DFT results

1. orthorhombic MoVSi (space group Ima2, no. 46): AM05 (remark: doubtful: it includes the strain energy of another functional's geometry) formation energy -0.46 eV/atom
2. WCrSi2C4 (space group P3m1): vdW-DF-cx (remark: doubtful: it includes the strain energy of another functional's geometry) formation energy 0.21 eV/atom